Crystal, Case, Theory, Remark, Result
InGaZnO₄ in a low-density amorphous state at 4.75 g/cm³, "Zn atom (bonded to 4 O at 1.93 to 2.08 Å), quenched structure 1, no defects", r²SCAN, such values missed their lab check; a learned potential made the glass, ⁶⁷Zn quadrupole coupling C_Q (eQV_zz/h) 22.8 MHz; quadrupolar asymmetry parameter η_Q 0.80
"amorphous multicomponent oxide with In, Ga and Zn cations in a mole ratio of 1:1:2", "Zn atom (bonded to 4 O; to 5 O without the defect; 2.04 Å from the defect) at an O vacancy (charge +2; the missing O was bonded to 1 In and 3 Zn; nearest metals Zn at 2.0 Å, Zn at 2.0 Å, Zn at 2.3 Å, In at 2.4 Å and In at 3.3 Å)", HSE06 on r2SCAN geometries, such values missed their lab check; a learned potential made the glass; includes a lasting rearrangement of the glass, ⁶⁷Zn quadrupole coupling C_Q (eQV_zz/h) 30.7 MHz